Calculated properties

[DFT-HSE06] low quartz (silica), (O_i–P_Si) defect complex, spin magnetic moments of 1 and 0 μB in charge states 0 and -1, respectively, metastable in charge state 0 (remark: such barriers missed their lab check, and real ones can be far lower): classical activation energy for electron capture at charge 0, from the CC diagram = 1.52 eV, non-radiative electron-capture barrier by Marcus theory, starting from charge state 0 = 1.00 eV, Marcus barrier for valence-band hole capture by the -1 charge state = 0.07 eV
[DFT-r2SCAN] interstitial Si near the interface of HfO2/SiO2 on Si(001), 2.6 Å into the amorphous SiO2 from interface 1, the upper (001) face of Si against SiO2, bonded to 2 O at charge +2, bonded to 1 O + 2 Si at charge -2 (remark: one site in one model; includes a wider rearrangement of the stack; the defect moves or rebonds away from this site; its depth differs with its charge; the same calculation in HSE06 missed its lab check): effective correlation energy U_eff at charge state +1 = -0.33 eV
[optB88-vdW//rev-vdW-DF2] reaction SiH3Cl* → SiH2Cl* + H* on Ni/Si-terminated NiSi(111) precovered with 1.9 (Cp) per nm², 1.54 nm² surface supercell (remark: the same calculation in rev-vdW-DF2 missed its lab check on clean surfaces' barriers; the surface itself rearranges): reverse E_a relative to isolated adsorbed products = 1.65 eV, transition-state energy relative to the gas-phase reactant = -0.19 eV
[LAK ΔSCF on r2SCAN geometries] TiN(001)/a-Al2O3/TiN(001) stack with 5.2 extra O atoms per nm², Ti atom (bonded to 5 N at 1.93 to 2.14 Å; 2.3 Å from the defect's centre; 0.3 Å into the electrode from the electrode's outer plane) at an O vacancy (2.1 Å into the amorphous Al2O3 from the electrode's outer plane) in a stack (remark: atoms' shifts narrowly missed their lab check; one small model of the interface; the stack has a lower, rebuilt form): change in the same atom's Ti 2p binding energy on introducing the defect = -0.77 eV
[HSE06 (partly with r2SCAN force constants) + T-matrix and Boltzmann transport] 2H-aluminum nitride, Ni_Al defect, defect conc. 1E20/cm3, q = -1, 2 unpaired e⁻, excl. free-carrier scattering (remark: the same calculation in r2SCAN missed its lab check on dopants that give free carriers; the defect's scattering is probably a little low; leaves out scattering by the defect's spin or reorientation; from a small supercell, whose images affect the defect strongly; the force constants are rough): ⟨τ_ph-def⁻¹⟩ at 2 THz = 6.6 ns⁻¹, ⟨τ_ph-def⁻¹⟩ at 3 THz = 150 ns⁻¹, ⟨τ_ph-def⁻¹⟩ at 4 THz = 160 ns⁻¹, ⟨τ_ph-def⁻¹⟩ at 6 THz = 130 ns⁻¹, ⟨τ_ph-def⁻¹⟩ at 8 THz = 88 ns⁻¹, ⟨τ_ph-def⁻¹⟩ at 12 THz = 96 ns⁻¹
[r2SCAN on r2SCAN+rVV10 geometries] p(2×2) asymmetric-dimer phase of clean Si0.5Ge0.5(100), reacted Pt(MeCp)Me3 (split into C8H13Pt (on Ge and Si) and CH3 (on Si)), θ = 0.82 nm⁻² (remark: one random arrangement of the alloy; other products may be lower): ΔE_vac (adsorbate-covered minus adsorbate-free surface) = -1.13 eV
[LAK on r2SCAN geometries] non-crystalline In-Zn oxide of metal composition In:Zn = 5:1, O atom (bonded to 3 In and 1 Zn; 3.68 Å from the defect) at interstitial H (charge -1; as a hydroxyl; nearest metals In at 2.6 Å, In at 3.0 Å, In at 3.0 Å, In at 3.3 Å and In at 3.3 Å) (remark: such values missed their lab check; a learned potential made the glass; the structure isn't a minimum in HSE06; it may ionize in a larger cell; metals trap two of the electrons, and in HSE06 such forms are almost never as stable as charge +1; includes a lasting rearrangement of the glass): ¹⁷O quadrupole coupling constant (C_Q) = -2.83 MHz
[DFT-r2SCAN] amorphous InGaZnO_x (In/Ga/Zn molar ratio 1/4/1), O atom (bonded to 3 Ga; to 3 Ga and 1 Zn without the defect; 2.56 Å from the defect) at an O vacancy holding one H (charge -1; as H on metal; the missing O was bonded to 1 In, 1 Ga and 1 Zn; nearest metals Ga at 1.7 Å, In at 2.0 Å, Zn at 2.2 Å, Ga at 3.2 Å and Ga at 3.7 Å) (remark: such values missed their lab check; a learned potential made the glass; metals trap two of the electrons, and in HSE06 such forms are almost never as stable as charge +1): ¹⁷O quadrupole coupling constant (C_Q) = 4.22 MHz, η (EFG) = 0.72
[harmonic transition-state theory on optB88-vdW//rev-vdW-DF2] reaction Si2Cl6* → 2 SiCl3* on Co/Si-terminated CoSi(100) precovered with 0.6 iPr-dad per nm², 1.56 nm² cell, iPr-dad: 1,4-diisopropyl-1,4-diazabutadiene (remark: the same calculation in rev-vdW-DF2 missed its lab check on clean surfaces' barriers; the saddle is mainly another motion than the bond's breaking; may be too fast, as any rise to the separated fragments isn't counted; further bonds break past the saddle): log₁₀ of the reaction probability per gas-surface collision at 300 °C, without blocking by the layer = 0.0
[PBEsol ΔSCF on r2SCAN geometries] monoclinic HfO2 (P21/c), Mg on Hf's site next to S on O's site, charge 0, on the O site with 3 Hf at 2.04 to 2.14 Å, atom: O with 1 S at 1.70 Å, 1 Mg at 2.10 Å and 2 Hf at 2.20 to 2.45 Å, 1.7 Å from the defect (remark: such values missed their lab check): O 1s XPS chemical shift vs. the equivalent site in the defect-free crystal = 1.56 eV, ΔE_B(O 1s) relative to the perfect-crystal O site average = 1.32 eV
[DFT-r2SCAN] Ni substituting for Al at the Σ5 (310)[001] symmetric tilt grain boundary in L12 Al3Sc, substituting for Al 0.9 Å from the boundary plane, one solute atom per 1.06 nm² (remark: not checked against measurements): segregation energy from substitutional solution in the Al3Sc bulk (negative when the solute is bound) = -1.19 eV
[r2SCAN+rVV10] O_i near the a-SiO2/1L-MoS2 interface, located 7.8 Å inside the amorphous SiO2 layer from interface 2, coordinated by 1 O + 1 Si at charge 0 and by 2 Si at charge -2 (remark: one site in one model; shallow levels aren't counted): stable charge state with the Fermi level at the VBM of monolayer MoS2 = 0.00 e, thermodynamically stable charge state q at E_F = E_c of monolayer MoS2 = -2 e
[ωB97X-D3(BJ)] gaseous MoF5(hmds)⁻, doublet, anion of: (bis(trimethylsilyl)amido)pentafluoromolybdenum: shortest centre–ligand Mo–F bond distance = 1.874 Å, center-to-ligand d_max(Mo–F) = 1.925 Å, interatomic distance d(Mo-N) = 2.020 Å, smallest fluorine–molybdenum–fluorine angle = 87 deg, widest F–Mo–F angle = 179 deg, minimum bond angle θ(F–Mo–N) = 90 deg
[RPBE//r2SCAN+rVV10] initially bare Ru(10-10), after adsorbing 8.7 F per nm², 0.92 nm² cell (remark: its electronic state is in doubt; r2SCAN+rVV10 missed its lab check on level shifts; r2SCAN+rVV10's magnetism here may be an artefact): electronic work function = 6.22 eV, ΔWF vs. unmodified surface = 1.66 eV
[rev-vdW-DF2] the reaction CHNH* → CNH* + H* on Pt(111): C–H distance in the transition state, breaking bond = 1.40 Å, absolute value of the transition-state imaginary frequency, frozen slab = 649 cm^-1, net Bader charge of the adsorbate at the transition state = -0.17 e, E_ZPE(TS) − E_ZPE(IS) = -0.17 eV
[ωB97M-V/SMD//B3LYP-D4 with no outer waters] ligand substitution [Zr(OH)2(H2O)6]²⁺ + C3H4O4 ⇄ [Zr(C3H3O4)(OH)(H2O)4]²⁺ + 3 H2O in aqueous medium, ligand, in any protonation state: malonate (remark: not checked against measurements, and ωB97M-V/SMD's mean absolute error on binding constants is 9.3 log units): log10(K_eq) at T = 25 °C = 5.2, standard Gibbs free energy of reaction at 25 °C = -29.7 kJ mol⁻¹
[DFT-r2SCAN] Si (Fd-3m), interstitial Al at the perfect screw dislocation, Burgers vector 1/2⟨110⟩, line along ⟨110⟩, core structure: glide set, reconstructed with a double period, one defect per 15.4 Å of line (remark: this method missed its lab check): dislocation binding energy with the Fermi level at the middle of the band gap, positive if attractive, defect charge +1 in the bulk and 0 at the dislocation core = 1.34 eV, defect–dislocation interaction energy at defect charge q = +1, with attraction counted as positive = 1.15 eV
[PBE0-D3(BJ)/SMD//B3LYP-D4] OH⁻-induced Si–C bond scission in Si(OH)3–CH3 (low-k OSG cluster model) in aqueous solution, 6 additional explicit water molecules, 1 M etchant, associative mechanism (remark: this method missed its lab check; the change with temperature is unreliable; B3LYP-D4 and ωB97M-V disagree, so the saddle may be misplaced): decadic logarithm of the Eyring–Polanyi rate per bond in s⁻¹ at 80 °C with etchant at 1 mol dm⁻³ = -8.5
[HSE06 ΔSCF on r2SCAN geometries] MgO (Fm-3m), Sc on Mg's site next to interstitial H, charge 0, atom: Mg with 1 H at 1.82 Å and 6 O at 2.08 to 2.28 Å, 1.8 Å from the defect (remark: such values missed their lab check, which had only other elements; the frozen core may make Mg's shifts 10 to 20% too large): Mg 2p core-level binding energy shift from the defect-free crystal = 0.21 eV
[RPBE on r2SCAN+rVV10 geometries] Cs single atom + V_S(top) in free-standing 1T-ZrS2 monolayer (remark: not checked against measurements): energy barrier for penetration through the sheet from above, measured from the landing site = 5.19 eV, through-sheet diffusion barrier from below, starting at the landing site = 5.31 eV
[LAK on r2SCAN geometries] amorphous In-Ga-Zn oxide (In:Ga:Zn = 10:1:1), In atom (bonded to 5 O; to 6 O without the defect; 2.18 Å from the defect) at an O vacancy (charge 0; the missing O was bonded to 3 In and 1 Ga; nearest metals Ga at 1.5 Å, In at 2.2 Å, In at 2.2 Å, In at 2.8 Å and In at 3.6 Å) (remark: such values missed their lab check, which had only other elements; a learned potential made the glass; the structure isn't a minimum in HSE06; includes a lasting rearrangement of the glass): ¹¹⁵In NQCC (C_Q) = -200 MHz
[r2SCAN+rVV10] β-Si3N4(0001) with 6.0 F and 6.0 NH per nm², after adsorbing 4.0 HF per nm², 1.50 nm² cell (remark: a rebuilt layer, which a real surface needn't reach): LUMO energy of the top half of the slab with respect to the vacuum level = -0.83 eV
[PBEsol on HSE06 geometries] wurtzite gallium nitride, (Fe_Ga–F_N) defect complex, charge +1, spin 2, about Cs symmetry, nucleus: Ga with 4 N at 1.91 to 1.95 Å, 3.31 Å from the atom with the most spin: nuclear quadrupole coupling constant (NQCC) of gallium-69 = -7.47 MHz, Voronoi atomic spin population ρ = 0.013 electrons
[rev-vdW-DF2] MoCl5 on the (321) surface of molybdenum precovered with 7.2 CH3 species per nm², 1.11 nm² surface supercell (remark: this method missed its lab check on clean surfaces; the layer rearranges into a higher form than its reference, and a lower one may exist; an adsorbed state may be short-lived; it may split as it lands; the search may have missed a lower arrangement of the layer): weakening of adsorption relative to the clean surface (positive if weaker) = 4.18 eV